crystal & symmetry & method & result \\
\hline
MnPdAuZn & I-4m2, No. 119 & DFT-r2SCAN & PDOS(EF) of manganese 3d orbitals per eV per atom of Mn 0.24; PDOS(EF) of palladium 4d orbitals per eV per atom of Pd 0.17; PDOS(EF) of gold 5d orbitals per eV per atom of Au 0.067; PDOS(EF) of zinc 3d orbitals per eV per atom of Zn 0.004 \\
Ru2AuGa3 & P4/mmm, No. 123 & DFT-r2SCAN & real relative permittivity (n² − k²) at 633 nm 2.0; imaginary permittivity ε″ at 633 nm 17 \\
C8H3NOS2 & P21/c, No. 14 & r2SCAN+rVV10 & N 2p PDOS per atom integrated over occupied states 3.5; DOS-weighted average of E − E_VBM over occupied N 2p states -3.62 eV; S 3p PDOS per atom integrated over occupied states 3.8; DOS-weighted average of E − E_VBM over occupied S 3p states -3.58 eV \\
BaPdPt2Si2 & P-3m1, No. 164 & DFT-r2SCAN & spectral width of the indefinite-permittivity range 1.51 eV; mean interband ε″ (800–2500 nm) 22 \\